Computed values

RPBE//rev-vdW-DF2 gives NH(ads) on Ni(111) (0.85 nm² of surface per periodic cell) (remark: not checked against measurements; the surface itself rearranges; at best metastable in rev-vdW-DF2) a mean formation energy per adsorbate (15.3 per nm², against NH3(g) and H2(g)) of 1.41 eV.
one-shot HSE06 on r2SCAN+rVV10 orbitals and geometries predicts that a freestanding HfO2 membrane with (001) faces and 3 cation layers, derived from the polar oIII polymorph (Pca2_1) (polar axis: c, cell area: 26 Å², adsorbed H2O: 2 per face, H⁺ moved from positive to negative face: 1) (remark: this method missed its lab check; sensitive to the arrangement of H; the k-mesh can miss a band edge) has an ionisation energy (from the bulk band edge, polarization's positive face) of 6.89 eV and an ionisation energy (from the bulk band edge, polarization's negative face) of 6.40 eV.
LAK on r2SCAN geometries gives a Zn atom (bonded to 4 O at 1.92 to 1.98 Å) in a-InGaZnO4 (low density, 5.53 g/cc) (pristine, quenched model 2) (remark: such values missed their lab check; a learned potential made the glass) a quadrupole coupling C_Q of ⁶⁷Zn of -5.4 MHz.
transition-state theory on HSE06-D3(BJ)//r2SCAN+rVV10 with a CCSD(T) cluster correction gives the etch step (*N)2(*NH)SiF + HF(g) + H2O(g) → (*N)2SiF2···*NH2 + H2O(g) (HF adding across the Si-N back bond (to *NH), with H2O as the proton's relay) on β-Si3N4(0001) with 6.0 OH and 6.0 NH per nm² (1.50 nm² cell) (remark: r2SCAN+rVV10 missed its lab check on barriers; a higher saddle may lie on the way; a lower path may exist; the surface is metastable, as it has a lower form) a log10 of the rate constant of crossing the barrier in s⁻¹ (from the adsorbed state, 25 °C) of -19.9, a log10 of the rate constant of crossing the barrier in s⁻¹ (from the adsorbed state, 250 °C) of -6.8 and a log10 of the rate constant of crossing the barrier in s⁻¹ (from the adsorbed state, 600 °C) of 0.1.
r²SCAN predicts that an O atom (neighbours Ga at 1.86 Å (which has 5 O), Ga at 1.86 Å (5 O), Ga at 1.90 Å (5 O); H at 2.23 Å; 2.23 Å from the defect) at interstitial H (charge 0; as unbonded H; nearest metals Ga at 2.4 Å, Ga at 2.7 Å, Ga at 2.8 Å, Ga at 2.9 Å and Ga at 3.0 Å) in amorphous Ga2O3 (remark: a learned potential made the glass; this form is never the stable one in HSE06) has a net s spin on the atom (in its PAW sphere) of 0.006 electrons and a net p spin on the atom (in its PAW sphere) of 0.054 electrons.
binary-encounter-Bethe (BEB) theory on Hartree-Fock orbitals with an ωB97M-V threshold predicts that gaseous SiF3(OtBu) (name: (tert-butoxy)trifluorosilane) (remark: not checked against measurements) has a peak total electron-impact ionization cross section of 15.5 Å² and an electron energy at the peak of the ionization cross section of 94 eV.
rev-vdW-DF2 predicts that the band of the bend of OH bonded to Si (mixed with the Si-O stretch of OH bonded to Si; motion of the slab's own bonds; the 4th highest in wavenumber of 4 such; one mode per cell) at the reacting site before the step O-H* + SiMe3(NMe2) → O-SiMe2(NMe2)* + CH4 on amorphous SiO2 with 4.1 OH/nm² (cell covering 1.5 square nanometres) (remark: not checked against measurements; one small patch, and a learned potential made the glass; less sure, as it couples to atoms that were held) has an infrared intensity (per cell, field normal to the surface) of 15 km/mol.
LAK on r2SCAN geometries gives a Zn atom (bonded to 4 O; 3.73 Å from the defect) at an O vacancy holding one H (charge -1; as H on metal; the missing O was bonded to 2 In and 1 Zn; nearest metals Ga at 1.1 Å, Zn at 1.8 Å, Zn at 2.0 Å, In at 3.3 Å and Zn at 3.4 Å) in amorphous InGaZnO_x (In/Ga/Zn molar ratio 3/1/1) (remark: such values missed their lab check; a learned potential made the glass; it may ionize in a larger cell; metals trap two of the electrons, and in HSE06 such forms are almost never as stable as charge +1) a quadrupole coupling C_Q of ⁶⁷Zn of -17.6 MHz.
PBEsol + transition-state theory with r2SCAN vibrations predicts that OsAl [Pm-3m] (stoichiometric crystal) (remark: the same calculation in r2SCAN missed its lab check on diffusion in compounds; a lower path may exist) has a Arrhenius activation energy at 300 °C of the net-transport (not tracer) diffusivity of Al of 5.32 eV, a log10 of the net-transport (not tracer) diffusivity of Al in cm²/s at 100 °C of -70.3, a log10 of the net-transport (not tracer) diffusivity of Al in cm²/s at 300 °C of -45.2 and a log10 of the net-transport (not tracer) diffusivity of Al in cm²/s at 400 °C of -38.3.
ωB97M-V//ωB97X-D3(BJ) predicts that gaseous Se(NH2) (name: amidoselenium) has a Se 4p share of the extra electron's orbital in the relaxed anion of 87 %, a N 2p share of the extra electron's orbital in the relaxed anion of 10 % and a root-mean-square radius of the extra electron's orbital in the relaxed anion of 1.6 Å.
ωB97M-V/SMD//B3LYP-D4 with no outer waters predicts that C7H5NO4(aq) (singlet, protonated at carboxyl O ×2; ligand, in any protonation state: dipicolinate) has a HOMO energy of -10.201 eV, a LUMO energy (may be a diffuse state) of -0.025 eV, a continuum solvation energy of -55.7 kJ/mol and a dipole moment of 5.07 D.
r²SCAN predicts that Y-doped monoclinic Hf0.5Zr0.5O2 (P21/c) with Y on 6.25% of cation sites and charge-compensating vacancies on 1.56% of O sites (lattice-matched to the polar phase's (001) plane under 0% biaxial strain, own minimum-energy orientation, cation disorder from a single Hf15Zr15Y2O63 SQS) (remark: not checked against measurements) has a mean static permittivity (at fixed strain) of 18.5, a static permittivity normal to the film (at fixed strain, with its long axis along the film's normal and its twofold axis in the film's plane) of 16.0, a mean optical permittivity of 4.63, a lowest principal static permittivity (at fixed strain) of 15.6, a middle principal static permittivity (at fixed strain) of 19.7 and a highest principal static permittivity (at fixed strain) of 20.1.
r²SCAN gives an O atom (bonded to 2 In and 2 Zn; 3.15 Å from the defect) at interstitial H (charge +1; as a hydroxyl; nearest metals Zn at 2.4 Å, In at 2.7 Å, In at 2.7 Å, In at 2.7 Å and Ga at 3.4 Å) in amorphous InGaZnO_x (In/Ga/Zn molar ratio 3/1/2) (remark: not checked against measurements; a learned potential made the glass; without the cell's charged background, about 0.2 eV higher per unit of positive charge; with the core hole its sign may differ) an initial-state O 1s binding-energy shift (relative to its element's mean in the defect-free film) of 0.05 eV and an initial-state O 1s binding-energy shift (relative to the same atom without the defect) of 0.26 eV.
rev-vdW-DF2 predicts that the reaction Ru(EtCp)2* + H* → Ru(EtCp)* + EtCpH* on Ru(0001) (EtCpH: 1-ethylcyclopentadiene) (remark: this method puts whole depositions too far uphill) has a reaction energy (each species adsorbed separately) of -1.53 eV.
ωB97M-V//ωB97X-D3(BJ) gives the gas-phase dissociative electron attachment e⁻ + Ge(OH)(dmamp) → Ge(dmamp) + OH⁻ (dmamp: 1-dimethylamino-2-methyl-2-propoxo) (remark: not checked against measurements) a thermochemical threshold energy at 0 K of 2.76 eV.
harmonic transition-state theory on RPBE//rev-vdW-DF2 predicts that the reaction Ta(CH3)* → Ta* + CH3* on Si-terminated TaSi2(10-12) (remark: an earlier saddle may be higher; no saddle, and the path may rise further) has a log10 of the forward rate constant in s⁻¹ (200 °C) of 4.1, a log10 of the forward rate constant in s⁻¹ (300 °C) of 5.5, a log10 of the forward rate constant in s⁻¹ (400 °C) of 6.4 and a log10 of the backward rate constant in s⁻¹ (300 °C, per site at unit coverages) of 13.1.